Calculations on an O atom (bonded to C, and to Ru of the surface) of intact adsorbed EtCOOH on O(2×2)/Ru(0001) surface with hcp-site O at 1/4 ML coverage (adsorbate coverage of 0.99 per nm²) with PBEsol ΔSCF on r²SCAN+rVV10 geometries (remark: its lab check passed, but had no case like this) yield a core-level O 1s binding energy (from the Fermi level, calibrated to one measured line) of 532.15 eV.
With LAK on r²SCAN geometries, we obtain for a Zn atom (bonded to 5 O; 3.36 Å from the defect) at an O vacancy holding one H (charge +1; as H on metal; the missing O was bonded to 2 In and 1 Zn; nearest metals In at 1.8 Å, Zn at 1.9 Å, In at 2.1 Å, In at 3.3 Å and Zn at 3.4 Å) in amorphous In-Ga-Zn-O (In:Ga:Zn = 3:1:1) (remark: such values missed their lab check; a learned potential made the glass; includes a lasting rearrangement of the glass) a quadrupole coupling C_Q of ⁶⁷Zn of -14.0 MHz.
Calculations on the TaCl⁻ + F dissociation channel of electron attachment to an isolated TaFCl molecule with r²SCAN-D4//ωB97X-D3(BJ) (remark: not checked against measurements; includes a large, rough spin-orbit shift; a ground state's spin is unsure) yield a thermochemical threshold energy at 0 K of 5.72 eV.
Calculations on gaseous Al(OAc)2 (name: bis(acetato)aluminium) with PBE0-D3(BJ)//ωB97X-D3(BJ) (remark: not checked against measurements) yield a vertical ionization energy of 7.12 eV, an adiabatic ionization energy of 5.49 eV, a vertical electron affinity of 0.27 eV, an adiabatic electron affinity (the anion is rearranged) of 1.06 eV and an anion vertical detachment energy (the anion is rearranged) of 2.82 eV.
With HSE06+rVV10 on r²SCAN+rVV10 geometries, we obtain for one Y atom on a substrate-free 1T-PtS₂ single layer with an isolated S vacancy in the upper atomic plane of S (remark: the same calculation in r2SCAN+rVV10 missed its lab check) a binding energy (at its deepest site, against the free atom, positive if bound) of 6.80 eV, an energy relative to the free atom (at the transition state for passing through) of -4.64 eV, an energy relative to an adatom on the pristine sheet (at its deepest site) of -1.81 eV and an energy relative to an adatom on the pristine sheet (at the transition state for passing through) of 0.35 eV.
With r²SCAN on r²SCAN+rVV10 geometries, we obtain for a surface Hf atom (bonded to 4 O, and to Br of the adsorbate; 0.8 Å below the adsorbate-free surface's top heavy atom) beside reacted HBr (split into Br (on Hf) and H (on O)) on clean (001) face of HfO₂ in the monoclinic phase (adsorbate coverage of 0.95 per nm²) (remark: the surface is metastable, as it has a lower form; other products may be lower) a Bader charge of Hf (ground state) of 2.49 e and a Bader charge of Hf (with the core hole, counting its charge) of 2.59 e.
With r²SCAN+rVV10 with PBEsol's Born charges and ε∞, we obtain for the RP-type layered perovskite Ba₂TiO₄ ((001) film at 0% biaxial strain, space group Fmm2, the ideal Ruddlesden-Popper cell's axes a ≤ b, single domain at 0 K and fixed strain) (remark: this method missed its lab check; functionals disagree on whether it's polar; the cell is polar, so this may be a frozen ferroelectric's response) a lowest principal static permittivity of 19.7, a middle principal static permittivity of 79.7 and a highest principal static permittivity of 132.
Calculations on a Ga atom (bonded to 4 O at 1.82 to 1.90 Å) in melt-quenched amorphous InGaZnO₄ (quench rate 3 K/ps) (defect-free, melt-quenched sample 8) with r²SCAN with semicore states (remark: such values missed their lab check; a learned potential made the glass) yield a quadrupole coupling C_Q of ⁷¹Ga of 14.6 MHz.